Simulation summary

Mo2Ti3C3N2 (No. 194) / r2SCAN, Reuss's bound at 300 K / Reuss bulk modulus at 300 K by r2SCAN: 305.1 GPa
BeSiN2 (P-4m2) / r2SCAN, Reuss's bound at 300 K / Reuss bulk modulus at 300 K by r2SCAN: 237.6 GPa
Cd3Cu7Ni5Sc3 (No. 156) / r2SCAN, Reuss's bound at 300 K / Reuss bulk modulus at 300 K by r2SCAN: 129.6 GPa
TiScN2 (No. 166) / r2SCAN, Reuss's bound at 300 K / Reuss bulk modulus at 300 K by r2SCAN: 243.1 GPa